Crystal, Symmetry, Method, Calculated band gap [eV]
BaScSiF, P4/nmm, WC, 0.54